1. lead(II) oxide (P4/nmm), Ta_Pb center, 12.5% Ta-doped: HSE06 (remark: doubtful) calculated widest gap near the Fermi level 0.842 eV; vs lab value: undoped PbO (α, P4/nmm): band gap = 1.96 eV (direct)